Crystal	Symmetry	System	Theory	Remark	Result
SrMgZn2F8(010)	Cmmm, orthorhombic	film thickness 7.0 Å	HSEsol	-	ionization energy 9.6 eV
Sc4SiPS2	-	slab cut parallel to the (100) plane, thickness ≈ 10 Å	WC	-	work function φ 3.8 eV
EuTiO3Cl(100)	C2/m, monoclinic	film thickness 9.3 Å	HSE06 hybrid DFT	doubtful: it includes the strain energy of another functional's geometry	surface energy per unit area 1.0 J/m^2
Hf2TaMoGe2	Pmc2_1, orthorhombic	-	GGA-PBEsol	-	DOS within ~0.4 eV of EF 0.295 states/eV per atom; HfMoGe–HfTaGe mixing energy (Pnma endmembers as reference) -42.41 meV/atom
Rh2Ni2AsP	P4mm, tetragonal	-	HSEsol	-	V/N 12 Å^3/atom
Rb2Sb2Al2O7	P-3m1, trigonal	F substitutional on O (5-fold site), substitution level 1/14	r2SCAN+D4	doubtful: it includes the strain energy of another functional's geometry	energy of substitution 0.0 eV
BaPdCuGa2	Cmme	Au substituting for Pd, 1 in 6	GGA-PBEsol	-	energy of substitution 0.4 eV
Hf3Ti4C2N5	R3m, rhombohedral	Zr substitutional on Hf (site 2 of 3), dopant: Zr, 16.7%	DFT-LDA	-	DOS within ~0.4 eV of EF 0.338 states/eV per atom
WIr2Al	P4/mmm	(110) surface, 4.0 Å film	GGA-PBEsol	-	DOS within ~0.2 eV of EF 0.825 states/eV per atom
Ca2HFCl2	P-4m2, tetragonal	-	HSE06+D3(BJ)	-	V/N 16 Å^3/atom
W2ReMoSn2	Cmcm, orthorhombic	-	GGA-PBEsol	-	isotropic aggregate VP 4.608 km s⁻¹; aggregate shear-wave velocity VS 2.557 km s⁻¹; Debye temperature (elastic) 322.4 K
Mo2RuNi	I4/mmm	(100) surface, 7.6 Å film	HISS	-	theoretical energy gap 0.0 eV